Simulation summary

Q: What does LAK on r2SCAN geometries give for an O atom (bonded to 1 Ga and 2 Zn; 3.91 Å from the defect) at interstitial H (charge -1; as a hydroxyl; nearest metals Ga at 2.5 Å, Zn at 2.5 Å, Ga at 2.9 Å, Zn at 2.9 Å and Zn at 3.2 Å) in amorphous InGaZnO4 of low density (4.75 g/cm³) (remark: such values missed their lab check; a learned potential made the glass; metals trap two of the electrons, and in HSE06 such forms are almost never as stable as charge +1; includes a lasting rearrangement of the glass)?
A: The ¹⁷O QCC (C_Q) is -5.06 MHz.

Task: estimate the DFT (r2SCAN) result for an O atom (bonded to 3 Ga; 2.96 Å from the defect) (the lower in coupling of 2 such) at an O vacancy (charge 0; the missing O was bonded to 3 Ga; nearest metals Ga at 1.2 Å, Ga at 1.9 Å, Ga at 2.5 Å, Ga at 3.3 Å and Ga at 3.4 Å) in amorphous-phase Ga2O3 (remark: such values missed their lab check; a learned potential made the glass; includes a lasting rearrangement of the glass).
Answer: ¹⁷O QCC (C_Q) 5.30 MHz and asymmetry parameter of the nuclear quadrupole interaction 0.26